[r²SCAN with HSE06 band edges] AgScS2 in P-3m1, Sr on Ag's site (remark: further charges may be stable): (1+/0) charge transition level above the VBM = 1.92 eV, (1+/0) charge transition level below the CBM = 0.01 eV
[r2SCAN meta-GGA] monoclinic Rh3Te4(001) slab in #12, outermost layer half a plane of Rh, subsurface Te: electron work function = 4.7 eV